Computed values

compound; space group; case; functional; E_f [eV per atom]
Ba1 Hf7 O16 Rh1; R3; -; r2SCAN0; -3.50
Ir3 Mg2 Zr1; Cmmm; -; DFT (PBEsol); -0.58
Mo15 N16; Cm; -; DFT (r2SCAN); -0.50
HfVGe; I4/mmm; no spin; DFT (r2SCAN); -0.68